Computed values

Task: estimate the OFR2 result for Mo4Cr (I4/m).
Answer: density of states within about 0.2 eV of the Fermi level 0.669 states/eV per atom

Q: What does r2SCAN give for the (110) Co4 Mn1 surface (I4/m) (slab thickness = 11.6 Å)?
A: The net moment is 2.2 μB/atom.

Task: estimate the TM result for a Zr-for-Y substitution in YAG (Y₃Al₅O₁₂) (Ia3̄d) (1/12 substitution) (remark: doubtful: it includes the strain energy of another functional's geometry).
Answer: substitution energy 2.1 eV

Q: What does SG4 give for a neutral Mo-site vacancy (site 1 of 3) in Mo5 Ta4 W1 (P4/mmm) (40-atom simulation cell, with respect to the elemental phases) (remark: doubtful: it includes the strain energy of another functional's geometry)?
A: The defect formation energy is 3.7 eV.

Q: What does r2SCAN give for the (010) Ga1 Ir1 La1 Y1 surface (Amm2) (slab thickness = 8.3 Å)?
A: The surface energy is 1.0 J/m2.

Task: estimate the GAM result for a neutral Pt-on-Zr antisite defect in Pt1 Si1 Zr4 (P4/mcc) (24-atom simulation cell, with respect to the elemental phases) (remark: doubtful: it includes the strain energy of another functional's geometry).
Answer: defect formation energy 0.0 eV

Task: estimate the PBEsol result for a C-for-N substitution (next to 1 Al and 3 Ga) in Al2 Ga5 In1 N8 (P4̄m2) (1/16 substitution).
Answer: substitution energy 3.9 eV

Q: What does r2SCAN give for the (110) Ba1 Ca1 Zn1 surface (P4/mmm) (slab thickness = 10.9 Å)?
A: The density of states within about 0.2 eV of the Fermi level is 1.007 states/eV per atom.

Q: What does B3LYP give for a neutral Sb vacancy (site 3 of 3) in InGa5As3Sb3 (Pmm2) (24-atom cell)?
A: The calculated gap between filled and empty levels is 0.000 eV.

Task: estimate the HSE12s result for the (101) Pd1 Sr2 surface (I4/mcm) (slab thickness = 5.1 Å).
Answer: density of states within about 0.2 eV of the Fermi level 0.557 states/eV per atom

Task: estimate the r2SCAN result for a (001) film of Ti4Nb2Mo (about 12 Å thick ({11-20} on the underlying hexagonal axes), with V for the outermost Nb).
Answer: density of states within about 0.2 eV of the Fermi level 1.431 states/eV per atom

Q: What does PBEsol give for the (001) Au1 Ni1 Sn2 surface (Pmmn) (slab thickness = 9.0 Å)?
A: The surface energy is 0.9 J/m2.

Q: What does HSE06 give for In4AlN5 (Cm)?
A: The calculated band gap is 1.1 eV.

Q: What does r²SCAN+SOC give for the (10-11) surface of Pt2CuIn4 (R-3m) (3.7 Å film)?
A: The density of states within about 0.2 eV of the Fermi level is 0.509 states/eV per atom.

Task: estimate the r2SCAN result for the (110) Mo3 V5 surface (P4/mmm) (slab thickness = 8.5 Å).
Answer: work function 4.7 eV

Q: What does HSE06 give for a Hf-for-Gd substitution in C15 GdIr₂ (1/8 substitution)?
A: The density of states within about 0.4 eV of the Fermi level is 0.537 states/eV per atom, the spin polarisation near the Fermi level is 8.02 %, the net spin moment of the cell is 49.56 μB and the largest spin moment on one atom is 7.162 μB.

Q: What does r²SCAN+D3(BJ)-ATM give for Al10 In1 Zn1 (C2/m)?
A: The volume is 16 Å³/atom.

Task: estimate the r²SCAN+rVV10 result for a two-dimensional (2D) nanosheet of F12 Ni1 V2 (P1̄) (1L).
Answer: energy of formation -2.8 eV/atom

Task: estimate the vdW-DF-cx result for a film with its surfaces parallel to the (110) planes of Fe1 Ni1 (approx. thickness: 10 Å, orientation: {110} (parent cubic basis), substitution: Co for outermost Fe).
Answer: density of states within about 0.2 eV of the Fermi level 1.134 states/eV per atom, spin polarisation near the Fermi level -70.46 % and largest spin moment on one atom 2.614 μB

Q: What does r2SCAN give for a neutral Co-site vacancy (next to 12 Co) in Co7 Ir1 (Fm3̄m) (32-atom host supercell)?
A: The density of states within about 0.4 eV of the Fermi level is 0.750 states/eV per atom, the spin polarisation near the Fermi level is -60.90 % and the largest spin moment on one atom is 2.016 μB.

Task: estimate the r²SCAN+rVV10 result for Pd substituting for Pt in FePtCu2 (I-4m2) (1 in 8) (remark: doubtful: it includes the strain energy of another functional's geometry).
Answer: substitution energy 0.4 eV

Q: What does rMS-RPBEl give for Co2HfSi2 (I4/mmm)?
A: The density of states within about 0.4 eV of the Fermi level is 0.466 states/eV per atom.

Q: What does HSEsol give for a Bi-for-vanadium substitution in O3 Sr1 V1 (P2₁/m) (1/6 substitution) (remark: doubtful)?
A: The calculated widest gap near the Fermi level is 1.832 eV.

Task: estimate the WC result for a Zr-for-Nb substitution in orthorhombic KNbO₃ (1/8 substitution) (remark: doubtful: it includes the strain energy of another functional's geometry).
Answer: substitution energy 0.2 eV

Q: What does PBEsol give for the (110) Au1 Rb1 Te3 U1 surface (Cmcm) (slab thickness = 4.2 Å)?
A: The largest spin moment on one atom is 2.137 μB.

Q: What does PBEsol give for an As-for-Te substitution (site 1 of 4) in Cd7 Se3 Te4 (R3m) (1/12 substitution) (remark: doubtful)?
A: The net spin moment of the cell is 0.323 μB and the largest spin moment on one atom is 0.057 μB.

Task: estimate the r2SCAN result for the (110) surface of Co2PtNi2 (I4/mmm) (5.5 Å film).
Answer: work function 4.9 eV

Task: estimate the LDA result for As2 Si1 Sr1 (I4̄2d) (remark: doubtful: it includes the strain energy of another functional's geometry).
Answer: energy of formation -0.6 eV/atom

Q: What does vdW-DF-cx give for a film with its surfaces parallel to the (0001) planes of Ba (thickness ≈ 14 Å)?
A: The density of states within about 0.2 eV of the Fermi level is 1.416 states/eV per atom.

Q: What does HSE06 give for the (110) Mo8 Ru1 surface (I4/mmm) (slab thickness = 6.6 Å)?
A: The work function is 4.8 eV.

Task: estimate the PBEsol result for the (100) layered perovskite Sr₂RuO₄ surface (I4/mmm) (slab thickness = 5.7 Å).
Answer: calculated band gap 0.0 eV

Task: estimate the r2SCAN result for the (110) Au1 Ca5 Pd4 surface (P4/mmm) (slab thickness = 9.9 Å).
Answer: density of states within about 0.2 eV of the Fermi level 0.339 states/eV per atom